Relaxed structures from a DFT study of Zn on Al's site at the Al core of the 90° Shockley partial in AlAs (F-43m)

They can include metastable forms and reference structures, such as a clean host or a free molecule. Learned potentials proposed many of the starting structures, and made any amorphous part.

The defect in the dipole's cell (Al287As288Zn, charge -1), relaxed in r2SCAN:
576
Lattice="19.6482 -19.728 0.0167 22.0094 19.728 -0.0284 0 0 16.0645" pbc="T T T"
Al 22.734 -16.025 0.011
As 15.68 -13.555 0.01
Al 18.01 -12.732 0.01
As 10.99 -10.26 0.022
As 17.98 -10.269 0.007
Al 20.305 -9.449 0.005
As 20.342 -6.987 0.005
As 27.229 -7.005 0.002
Al 22.662 -6.161 0.002
Al 29.538 -6.221 0.023
Al 8.612 -6.118 0.017
As 29.603 -3.75 0.019
As 36.275 -3.798 -0.007
As 8.519 -3.666 0.017
As 22.794 -3.696 0
Al 3.815 -2.86 0.009
Al 18.212 -2.863 0.001
Al 1.1 0.418 0.013
Al 7.936 0.409 0.037
As 35.472 2.834 0.01
As 21.199 2.878 -0.006
Al 16.669 3.742 0.012
Al 23.523 3.715 -0.007
Al 37.799 3.711 -0.015
As 30.653 6.121 0.039
As 16.75 6.192 0.002
As 23.636 6.174 0
Al 19.038 6.996 0.001
Al 25.963 6.992 0.006
Al 32.99 6.98 0.004
As 12.15 9.422 -0.005
As 19.067 9.451 0.007
As 26 9.455 0.001
Al 14.453 10.208 0.026
Al 21.363 10.281 -0.002
Al 28.326 10.285 0.012
As 21.323 12.743 -0.007
As 28.299 12.748 -0.006
Al 16.717 13.478 -0.002
Al 23.629 13.569 -0.011
As 23.511 16.028 -0.024
Al 18.882 16.828 -0.022
As 3.434 -0.415 0.071
Al 30.635 3.639 0.1
As 14.428 12.66 0.075
Al 31.919 -3.023 0.231
Al 13.998 0.645 0.257
As 32.474 -0.612 0.744
Al 11.664 0.614 1.351
As 34.776 -0.617 1.751
As 12.263 -3.574 1.859
As 28.852 -0.473 1.943
Al 24.374 0.43 1.935
As 10.973 2.937 1.909
Al 8.724 6.998 1.947
As 16.975 -16.842 2.013
Al 19.291 -16.014 2.017
As 19.174 -13.557 2.015
As 26.067 -13.527 1.99
Al 14.48 -12.756 2.019
Al 21.489 -12.738 2.013
As 14.477 -10.275 2.014
As 21.453 -10.278 2.01
As 28.337 -10.284 1.997
Al 23.762 -9.452 2.01
Al 30.652 -9.528 2.01
Al 9.83 -9.392 2.035
Al 16.816 -9.445 2.016
As 30.64 -7.09 2.019
As 16.858 -6.977 2.02
As 23.79 -6.993 2.009
As 9.843 -6.902 2.023
Al 19.196 -6.157 2.014
Al 26.1 -6.189 2.006
Al 12.195 -6.053 1.953
As 5.031 -3.667 2.026
As 19.333 -3.696 2.018
As 26.197 -3.723 2.001
Al 35.148 -3.051 2.019
Al 21.671 -2.858 2.004
Al 28.502 -2.934 2.018
Al 14.709 -2.813 1.988
As 22.026 -0.408 1.986
Al 17.546 0.411 2.035
Al 39.318 0.433 1.969
As 4.222 2.87 2.001
As 17.783 2.869 2.014
As 24.699 2.88 1.992
Al 34.197 3.591 2.021
Al 20.075 3.703 2.013
Al 27.061 3.685 2.002
Al 6.489 3.752 1.962
Al 13.256 3.779 1.951
As 34.15 6.088 2.003
As 13.291 6.224 1.999
As 20.179 6.164 2.009
As 27.143 6.154 2.009
Al 15.597 6.974 2.007
Al 22.483 6.999 2.009
As 15.609 9.425 2.031
As 22.522 9.462 2.008
As 29.516 9.453 2.021
Al 17.902 10.246 2.014
Al 24.837 10.292 2.008
As 17.865 12.703 2.017
As 24.81 12.757 2.001
Al 20.153 13.545 2.002
Al 27.132 13.598 2.004
As 20.035 16.006 1.987
Al 22.323 16.85 1.983
As 21.985 19.304 1.984
Al 32.931 -6.314 2.124
Al 7.36 -2.786 2.058
As 15.277 -0.428 2.068
Al 4.646 0.425 2.053
Al 29.486 6.968 2.05
As 7.023 -0.341 2.177
As 31.766 2.785 2.155
As 32.889 -3.874 2.267
Al 31.08 0.414 2.478
As 11.798 -0.384 3.674
Al 11.21 -2.751 3.928
As 38.111 -0.424 3.918
Al 27.704 0.419 3.899
Al 35.735 0.418 3.887
Al 9.874 3.777 3.937
As 20.439 -16.851 4.024
Al 22.744 -16.025 4.027
As 15.678 -13.564 4.022
As 22.63 -13.568 4.021
Al 18.008 -12.739 4.021
Al 24.933 -12.746 4.013
As 10.993 -10.271 4.035
As 17.982 -10.278 4.019
As 24.885 -10.293 4.016
Al 20.305 -9.455 4.018
Al 27.191 -9.502 4.007
Al 13.319 -9.395 4.014
As 27.185 -7.058 4.016
As 20.345 -6.994 4.017
As 13.34 -6.908 3.994
Al 29.499 -6.343 4.026
Al 22.661 -6.163 4.014
Al 15.702 -6.121 4.028
Al 8.687 -5.999 4.034
As 29.49 -3.92 4.01
As 36.281 -3.776 4.049
As 15.807 -3.659 4.037
As 22.789 -3.703 4.01
As 8.717 -3.486 4.038
Al 3.793 -2.871 4.024
Al 18.188 -2.85 4.024
Al 25.105 -2.879 4.005
As 3.441 -0.42 4.016
As 25.405 -0.421 3.976
Al 1.123 0.423 3.997
Al 14.098 0.394 4.038
Al 20.923 0.422 4.029
As 28.216 2.843 4.032
As 14.324 2.864 3.968
As 21.221 2.876 4.016
As 35.45 2.861 4.009
As 7.566 3.014 3.995
Al 16.622 3.679 4.006
Al 23.543 3.712 4.006
Al 37.794 3.703 3.986
As 16.719 6.142 4.019
As 9.858 6.226 3.958
As 23.651 6.177 4.012
Al 12.159 7.005 4
Al 19.019 6.966 4.015
Al 25.977 7.005 4.015
Al 32.992 6.967 4.019
As 12.147 9.447 4.018
As 19.051 9.426 4.019
As 26.024 9.477 4.013
Al 14.462 10.197 4.046
Al 21.351 10.266 4.015
Al 28.354 10.326 4.021
As 21.313 12.728 4.01
As 28.362 12.812 4.007
Al 16.718 13.492 4.033
Al 23.619 13.559 4.005
As 23.496 16.017 3.993
Al 18.877 16.848 3.985
As 18.585 -0.411 4.081
As 30.649 6.114 4.082
As 14.445 12.638 4.092
Al 30.622 3.632 4.15
Al 31.701 -3.047 4.27
Al 8.05 0.615 4.269
As 31.189 -0.626 4.803
Al 10.372 0.604 5.383
As 28.877 -0.617 5.78
As 34.804 -0.482 5.928
Al 39.298 0.421 5.936
As 10.978 2.938 5.934
As 16.954 -16.852 6.024
Al 19.277 -16.025 6.03
As 19.165 -13.565 6.032
As 26.064 -13.526 6.037
Al 14.514 -12.718 6.031
Al 21.482 -12.746 6.03
As 21.444 -10.285 6.029
As 28.338 -10.281 6.018
As 14.493 -10.25 6.019
Al 23.752 -9.461 6.022
Al 30.649 -9.513 6.045
Al 9.831 -9.396 6.042
Al 16.83 -9.439 6.027
As 16.873 -6.98 6.021
As 23.774 -7.005 6.025
As 9.843 -6.906 6.038
Al 19.207 -6.16 6.025
Al 26.084 -6.218 6.025
Al 12.193 -6.054 6.022
As 26.158 -3.764 6.023
As 5.008 -3.698 6.023
As 19.344 -3.703 6.02
As 12.253 -3.57 6.024
Al 28.465 -3.039 6.006
Al 21.68 -2.865 6.022
Al 35.123 -2.949 6.038
Al 7.324 -2.804 6.028
As 22.045 -0.418 6.028
Al 24.359 0.441 6.005
As 4.217 2.875 6.024
As 17.749 2.865 6.021
As 24.688 2.889 6.021
Al 13.271 3.719 5.981
Al 20.061 3.691 6.017
Al 27.036 3.709 6.019
Al 6.494 3.751 6.029
As 13.287 6.175 6.002
As 20.172 6.155 6.023
As 27.135 6.172 6.029
As 34.197 6.165 6.026
Al 8.721 6.998 5.979
Al 15.59 6.96 6.031
Al 22.481 6.988 6.019
As 22.517 9.451 6.021
As 29.512 9.469 6.036
Al 17.903 10.23 6.029
Al 24.833 10.279 6.02
As 17.874 12.684 6.029
As 24.8 12.741 6.012
Al 20.155 13.549 6.016
Al 27.12 13.575 6.01
As 20.035 16.015 5.997
Al 22.325 16.856 5.999
As 22 19.315 5.972
As 30.639 -7.069 6.054
Al 32.94 -6.307 6.111
Al 14.669 -2.791 6.063
As 6.75 -0.408 6.101
Al 4.477 0.414 6.062
Al 17.38 0.418 6.073
Al 34.274 3.701 6.052
Al 29.475 6.991 6.066
As 15.606 9.412 6.053
As 32.906 -3.863 6.198
As 14.996 -0.348 6.188
As 31.943 2.837 6.174
Al 32.593 0.456 6.489
As 10.227 -0.401 7.684
Al 10.841 -2.778 7.938
Al 27.943 0.423 7.917
Al 35.96 0.399 7.888
As 20.429 -16.854 8.039
Al 22.732 -16.025 8.042
As 15.68 -13.555 8.042
As 22.633 -13.562 8.039
Al 18.009 -12.733 8.043
Al 24.926 -12.705 8.032
As 17.98 -10.27 8.04
As 24.897 -10.253 8.032
Al 27.211 -9.464 8.027
Al 13.327 -9.422 8.032
Al 20.304 -9.45 8.038
As 13.369 -6.952 8.009
As 20.342 -6.987 8.039
As 27.228 -7.005 8.034
Al 22.662 -6.161 8.036
Al 8.613 -6.118 8.049
Al 15.722 -6.147 8.03
As 36.275 -3.8 8.026
As 8.52 -3.665 8.049
As 15.857 -3.696 8.025
As 22.795 -3.697 8.033
Al 3.814 -2.861 8.041
Al 18.214 -2.867 8.033
Al 25.116 -2.865 8.025
As 18.587 -0.427 8.027
As 25.564 -0.417 7.954
As 38.261 -0.435 7.975
Al 1.098 0.417 8.044
Al 20.902 0.424 8.014
As 35.472 2.834 8.042
As 7.629 2.878 8.011
As 21.205 2.876 8.026
As 28.247 2.863 8.006
As 14.404 3.015 8.011
Al 16.688 3.75 8.034
Al 23.529 3.715 8.025
Al 37.798 3.711 8.018
Al 9.89 3.76 7.957
As 9.854 6.207 7.983
As 16.752 6.195 8.043
As 23.637 6.174 8.032
Al 12.165 6.97 8.02
Al 19.045 6.996 8.035
Al 25.964 6.992 8.038
Al 32.99 6.979 8.037
As 12.152 9.415 8.023
As 19.065 9.451 8.04
As 26 9.455 8.033
Al 21.363 10.28 8.03
Al 28.327 10.285 8.044
As 21.321 12.742 8.025
As 28.3 12.749 8.027
Al 16.716 13.476 8.031
Al 23.629 13.568 8.021
As 23.51 16.027 8.008
Al 18.881 16.827 8.01
As 10.99 -10.261 8.055
Al 29.537 -6.22 8.054
As 29.603 -3.749 8.05
As 3.432 -0.416 8.101
Al 7.933 0.404 8.07
Al 30.636 3.639 8.133
As 30.653 6.121 8.072
Al 14.454 10.206 8.064
As 14.427 12.657 8.107
Al 31.919 -3.022 8.263
Al 13.981 0.617 8.289
As 32.474 -0.612 8.777
Al 11.655 0.614 9.402
As 34.776 -0.618 9.783
As 12.262 -3.574 9.891
As 16.975 -16.842 10.045
Al 19.291 -16.014 10.049
As 19.174 -13.557 10.048
As 26.067 -13.528 10.022
Al 21.489 -12.738 10.046
As 14.477 -10.275 10.046
As 21.453 -10.278 10.043
As 28.337 -10.283 10.029
Al 23.762 -9.452 10.044
Al 30.652 -9.529 10.043
Al 16.816 -9.445 10.049
As 30.64 -7.091 10.046
As 23.79 -6.993 10.042
Al 19.196 -6.158 10.048
Al 26.1 -6.189 10.04
Al 12.195 -6.053 9.985
As 26.197 -3.724 10.034
Al 21.671 -2.858 10.037
Al 14.709 -2.816 10.015
As 28.852 -0.473 9.976
As 22.026 -0.408 10.02
Al 24.374 0.43 9.968
Al 39.318 0.433 10.001
As 4.221 2.869 10.028
As 10.971 2.937 9.958
As 17.778 2.87 10.039
As 24.699 2.88 10.026
Al 6.49 3.75 9.996
Al 20.072 3.703 10.038
Al 27.061 3.685 10.036
Al 13.253 3.775 10.021
As 34.15 6.087 10.036
As 13.291 6.221 10.046
As 20.178 6.164 10.044
As 27.143 6.154 10.042
Al 8.723 6.999 9.997
Al 22.483 6.999 10.042
As 22.521 9.462 10.04
Al 24.837 10.291 10.04
As 17.865 12.703 10.05
As 24.809 12.756 10.033
Al 20.153 13.545 10.035
Al 27.131 13.597 10.037
As 20.035 16.005 10.019
Al 22.323 16.849 10.015
As 21.985 19.304 10.017
Al 14.48 -12.756 10.052
Al 9.829 -9.392 10.067
As 16.858 -6.978 10.054
As 9.843 -6.902 10.056
As 5.029 -3.669 10.058
As 19.333 -3.696 10.052
Al 35.147 -3.051 10.051
Al 28.502 -2.934 10.05
Al 7.358 -2.788 10.091
As 15.276 -0.432 10.094
Al 4.642 0.424 10.083
Al 17.544 0.412 10.063
Al 34.197 3.591 10.054
Al 15.597 6.973 10.056
Al 29.486 6.968 10.083
As 15.609 9.424 10.068
As 29.516 9.453 10.054
Al 17.901 10.245 10.05
Al 32.931 -6.315 10.157
As 7.016 -0.344 10.206
As 31.766 2.785 10.188
As 32.889 -3.874 10.299
Al 31.08 0.414 10.511
As 11.8 -0.381 11.714
Al 27.703 0.418 11.932
Al 35.736 0.418 11.92
Al 24.935 -12.749 12.048
As 24.887 -10.294 12.048
Al 27.193 -9.503 12.042
Al 13.318 -9.394 12.047
As 27.186 -7.059 12.048
As 13.339 -6.907 12.026
Al 22.661 -6.163 12.048
As 29.491 -3.921 12.041
As 22.789 -3.702 12.043
Al 25.105 -2.879 12.038
Al 11.21 -2.743 11.96
As 3.442 -0.42 12.048
As 25.404 -0.421 12.01
As 38.112 -0.423 11.951
Al 1.124 0.423 12.029
As 14.322 2.861 11.995
As 21.212 2.877 12.046
As 35.451 2.861 12.041
As 7.559 3.006 12.023
Al 16.595 3.669 12.033
Al 23.536 3.712 12.037
Al 37.795 3.703 12.019
Al 9.873 3.765 12.011
As 9.866 6.22 11.993
As 23.65 6.176 12.044
Al 25.976 7.005 12.047
As 12.145 9.451 12.045
As 26.023 9.477 12.045
Al 21.35 10.266 12.048
As 21.314 12.728 12.042
As 28.361 12.812 12.04
Al 23.619 13.559 12.038
As 23.496 16.017 12.025
Al 18.878 16.849 12.018
As 20.441 -16.851 12.055
Al 22.746 -16.026 12.059
As 15.678 -13.563 12.055
As 22.631 -13.569 12.053
Al 18.008 -12.738 12.054
As 10.993 -10.27 12.067
As 17.982 -10.277 12.053
Al 20.305 -9.455 12.051
As 20.345 -6.994 12.05
Al 29.501 -6.345 12.057
Al 15.701 -6.117 12.059
Al 8.686 -5.997 12.066
As 36.281 -3.774 12.081
As 15.805 -3.655 12.069
As 8.717 -3.485 12.07
Al 3.793 -2.871 12.057
Al 18.186 -2.846 12.055
As 18.58 -0.406 12.113
Al 14.103 0.421 12.062
Al 20.918 0.424 12.06
As 28.215 2.843 12.066
As 16.715 6.137 12.06
As 30.649 6.114 12.115
Al 12.171 7.005 12.069
Al 19.01 6.963 12.05
Al 32.991 6.968 12.051
As 19.052 9.425 12.052
Al 14.459 10.198 12.085
Al 28.353 10.326 12.054
As 14.446 12.639 12.124
Al 16.718 13.494 12.066
Al 30.622 3.632 12.183
Al 31.702 -3.048 12.302
Al 8.051 0.605 12.297
As 31.189 -0.626 12.836
Al 10.367 0.627 13.415
As 28.877 -0.619 13.813
Al 28.466 -3.041 14.038
As 34.805 -0.481 13.96
Al 24.355 0.441 14.037
Al 39.3 0.422 13.968
As 10.996 2.924 13.964
Zn 13.283 3.716 14.01
Al 20.048 3.691 14.048
As 13.289 6.164 14.036
Al 8.728 6.992 14.012
As 24.8 12.74 14.044
Al 20.157 13.553 14.048
Al 27.12 13.576 14.042
As 20.037 16.017 14.029
Al 22.326 16.858 14.031
As 22.002 19.317 14.005
As 16.956 -16.851 14.057
Al 19.28 -16.025 14.062
As 19.166 -13.565 14.064
As 26.067 -13.53 14.069
Al 14.515 -12.717 14.063
Al 21.483 -12.746 14.063
As 21.445 -10.286 14.061
As 28.341 -10.284 14.05
As 14.493 -10.249 14.051
Al 23.754 -9.462 14.054
Al 30.652 -9.512 14.076
Al 9.83 -9.395 14.074
Al 16.829 -9.436 14.059
As 30.639 -7.068 14.086
As 16.871 -6.977 14.054
As 23.775 -7.006 14.057
As 9.843 -6.905 14.07
Al 32.941 -6.306 14.143
Al 19.205 -6.157 14.057
Al 26.085 -6.219 14.057
Al 12.192 -6.05 14.054
As 26.158 -3.764 14.055
As 5.008 -3.698 14.056
As 19.341 -3.7 14.052
As 12.252 -3.567 14.055
Al 21.678 -2.863 14.054
Al 35.123 -2.948 14.07
Al 7.324 -2.802 14.061
Al 14.667 -2.778 14.094
As 6.748 -0.408 14.137
As 22.041 -0.416 14.06
Al 4.478 0.414 14.095
Al 17.37 0.428 14.106
As 4.215 2.875 14.057
As 17.738 2.871 14.053
As 24.683 2.89 14.052
Al 6.496 3.745 14.06
Al 27.032 3.708 14.051
Al 34.275 3.701 14.084
As 20.17 6.155 14.055
As 27.134 6.172 14.061
As 34.197 6.165 14.058
Al 15.56 6.963 14.063
Al 22.478 6.988 14.051
Al 29.475 6.991 14.098
As 15.613 9.418 14.086
As 22.517 9.451 14.053
As 29.511 9.468 14.068
Al 17.904 10.236 14.061
Al 24.833 10.278 14.052
As 17.877 12.69 14.061
As 32.907 -3.862 14.23
As 14.991 -0.34 14.216
As 31.944 2.837 14.206
Al 32.593 0.456 14.522
As 10.225 -0.404 15.713
Al 27.942 0.422 15.948
Al 35.96 0.399 15.92
Al 9.895 3.745 15.95
As 13.369 -6.95 16.041
Al 10.839 -2.775 15.97
As 25.563 -0.417 15.985
As 38.262 -0.434 16.007
Al 20.898 0.426 16.047
As 7.623 2.88 16.049
As 28.246 2.863 16.037
As 14.407 3.017 16.045
As 9.863 6.198 16.012
Al 12.176 6.974 16.017
As 20.431 -16.854 16.073
As 22.634 -13.562 16.071
Al 24.928 -12.707 16.061
As 24.899 -10.254 16.064
Al 27.213 -9.464 16.056
Al 13.327 -9.42 16.064
Al 15.72 -6.141 16.064
As 15.854 -3.689 16.058
Al 25.116 -2.865 16.057
As 18.583 -0.423 16.058
